Computed values

The reaction Ti-O + H2 → Ti-H + H-O of one molecule with one Ti-O bond in TiO$_2$ in non-crystalline form (single 1.87 Å bond screened for a low-energy TS, first shell of attacked Ti: 5 O, of leaving O: 3 Ti at 101° and 124° to the bond, molecule at the site but not yet reacted) was studied in r²SCAN+rVV10 (remark: a learned potential made the glass; other bonds change too), where its q$_{Bader}$(attacked Ti) equals 2.27 e, its Bader charge on the leaving O atom equals -1.17 e, its Bader charge on the attacking H atom of the molecule equals -0.01 e and its q$_{Bader}$(transferred H) equals 0.01 e.